Calculations on gaseous YCl(NMe2) (name: chloro(dimethylamido)yttrium) with ωB97M-V//ωB97X-D3(BJ) (remark: not checked against measurements) yield an adiabatic ionization energy of 5.68 eV.

Calculations on gaseous LaH(tBu) (name: (tert-butyl)hydridolanthanum) with ωB97M-V//ωB97X-D3(BJ) (remark: not checked against measurements) yield an adiabatic ionisation potential (AIP) for forming the rearranged cation of 4.74 eV.

Calculations on gaseous Zr(SiMe3)(OMe)2 (name: dimethoxo(trimethylsilyl)zirconium) with ωB97M-V//ωB97X-D3(BJ) (remark: not checked against measurements) yield an adiabatic ionisation potential (AIP) for forming the rearranged cation of 5.30 eV.

With r2SCAN-D4//ωB97X-D3(BJ), we obtain for gaseous SeCl(OtBu) (name: (tert-butoxo)chloroselenium) (remark: not checked against measurements; the ion is at best metastable) an adiabatic ionization energy of 8.15 eV.

Calculations on gaseous MoCl5(OSiMe3) (name: pentachloro(trimethylsiloxo)molybdenum) with ωB97M-V//ωB97X-D3(BJ) (remark: not checked against measurements; the ion is at best metastable) yield an adiabatic ionization energy of 9.21 eV.

With CCSD(T)//ωB97X-D3(BJ), we obtain for gaseous Mn(NH2)(CO)3 (name: amidotricarbonylmanganese) (remark: not checked against measurements; a large triples correction; a ground state's spin is unsure) an adiabatic ionization energy of 7.30 eV.

Calculations on gaseous SbH2(NiPr2) (name: (diisopropylamido)dihydridoantimony) with B2GP-PLYP-D3(BJ)//ωB97X-D3(BJ) (remark: not checked against measurements; the ion is at best metastable) yield an adiabatic ionization energy of 7.17 eV, an adiabatic electron affinity of -0.29 eV and an anion VDE of 1.06 eV.

Calculations on gaseous Ru(CO)2(NCMe) (name: (acetonitrile)dicarbonylruthenium) with ωB97M-V//ωB97X-D3(BJ) (remark: not checked against measurements) yield an adiabatic ionisation potential (AIP) for forming the rearranged cation of 6.29 eV.